Formula & Space group & Case & Theory & Remark & Result \\
\hline
CdIr2Ga2 & P4/mbm & - & r²SCAN & - & formation energy -0.33 eV/atom \\
magnesium indium tin nitride MgIn2SnN4 & I-42m, tetragonal & - & PBEsol & - & volume 14.7 Å³/atom \\
BaSP2O8 & C2/m, monoclinic & - & HSE06 & - & density 3.753 g/cm³; mean distance to the nearest neighbour 1.658 Å; lattice constant a 7.970 Å; lattice constant b 5.143 Å; lattice constant c 7.792 Å; β of the conventional cell 95.33 ° \\
strontium bismuth iodide Sr2BiI & R-3m, rhombohedral & - & PBEsol & - & formation energy -1.33 eV/atom \\
BiAsSe & Pnma, orthorhombic & - & LDA & doubtful: it includes the strain energy of another functional's geometry & formation energy -0.11 eV/atom \\
PdGeSe4 & P2/m, monoclinic & - & PBEsol+DMFT & - & largest lasting moment of a d shell in the paramagnet 0.024 μB; largest instantaneous moment of a d shell 0.961 μB; mass enhancement of the quasiparticles 1.012 \\
Nb3Ta2W3 & Immm & - & optB86b-vdW & doubtful: it includes the strain energy of another functional's geometry & formation energy -0.03 eV/atom \\
Lu4CO3 & Cmmm & -3% biaxial strain in the (001) plane & r²SCAN & - & longest distance from O to its first shell of neighbours 2.390 Å; strain normal to the (001) plane 1.870 % \\
ordered Ge0.5Sn0.5Pb3C3 & R3m, rhombohedral & - & SevenNet-0 (machine-learned potential) & - & elastic constant C44 5.19 GPa; Poisson's ratio (Hill average) 0.414 \\
tin tantalum oxide SnTaO3 & C2, monoclinic & +0.8% equibiaxial strain in (100) & HSE06 & - & calculated band gap 0.00 eV \\
palladium nickel tin antimonide Pd3NiSn2Sb6 & R-3, rhombohedral & - & AM05 & doubtful: it includes the strain energy of another functional's geometry & formation energy -0.30 eV/atom \\
Ni8Al & I4/mmm & - & r²SCAN & - & volume 10.7 Å³/atom \\